DFT results

Q: What does SevenNet-l3i5 (machine-learned potential) give for 8H-zinc(II) sulfide [P6_3mc] (-1% [0001] uniaxial strain)?
A: The strain energy Es is 0.665 meV/atom and the σ (uniaxial, tension positive) is -1.049 GPa.